Computed values

When Li4Ga3Si3O12Cl sodalite is calculated with r²SCAN, the Bader volume averaged over Li sites is 3.5 Å^3, the Bader volume averaged over Ga sites is 8.7 Å^3, the Bader volume averaged over Si sites is 2.8 Å^3, the Bader volume averaged over O sites is 17.7 Å^3 and the Bader volume averaged over Cl sites is 43.8 Å^3. We ran r²SCAN on orthorhombic Sb3O7 (Imma, No. 74) and found that its lightness (L*) is 42, its color coordinate a* is -1, its b* value is -11 and its chroma C* is 11.